{"formula": "methylated amorphous SiO2 (a model of SiOCH), with 2.8 Si-CH3 and 1.4 OH per nm²", "case": "inhibitor layer of benzoic acid (bound by PhCOOH + OH* → C7H5O2* + H2O), 1.45 nm² cell", "xc": "optB88-vdW//r2SCAN+rVV10", "remark": "r2SCAN+rVV10 missed its lab check on layers' densities and losses; another form might fill its gaps; one patch of a glass that a learned potential made; the slab may have a lower form; this layer may not form", "saturation packing density, limited by available sites or by a loss of over 0.6 eV in energy gain relative to the first molecule [molecules per nm²]": 0.7}
{"formula": "bare Ru(0001)", "case": "inhibitor layer of aniline (bound by aniline → C6H6N* + ½ H2), 1.57 nm² cell", "xc": "RPBE//r2SCAN+rVV10", "remark": "r2SCAN+rVV10 missed its lab check on layers' densities and losses", "saturation packing density, limited by available sites or by a loss of over 2.0 eV in energy gain relative to the first molecule [molecules per nm²]": 2.5}